Computed values

Si(100) (bare, buckled dimers, p(2×2)) vs. HfO2 (amorphous, 6.7 OH nm⁻²), initial uptake of methylsilane with no inhibitor, under 10 Pa of precursor by transition-state theory on HSE06-D3(BJ)//r²SCAN+rVV10 (no better than guessing on published processes) (remark: r2SCAN+rVV10 missed its lab check on sticking probabilities; first steps on ideal surfaces, not a film's selectivity; one patch of a glass that a learned potential made; the limits are for a further step that takes 1 s or no time; this approach missed its lab check on selectivity; uptake on bare Si may be too low) => decadic logarithm of the rate of uptake on adsorbate-free Si normalised to that on HfO2 (lower bound, 600 °C) 2.7, upper bound on log₁₀[r_uptake(bare Si)/r_uptake(HfO2)] at T = 600 °C 3.8